crystal; symmetry; case; functional; Ga donor level below the conduction band minimum (HSE06) [eV]; defect acceptor charge transition level (CTL) relative to EV from the HSE06 hybrid functional [eV]; HSE06 ionization energy of the deepest defect level, measured from the nearer band edge [eV]
WMgSiN4; I-4; point defect Ga_{Mg}; the study of a defect in HSE06 (with r²SCAN's lattice and size correction); 0.39; 3.60; 0.39
Mg3WN4; Pmn21; Ga on Mg's site; the study of a defect in HSE06 (on r²SCAN's structures); 0.75; 4.50; 0.75